Simulation summary

CaCu2GaAl in Imm2 by DFT-r2SCAN => volume 17.5 Å³ per atom
CaLa₅In₄ in P4/mmm by DFT-r2SCAN => volume 32.9 Å³ per atom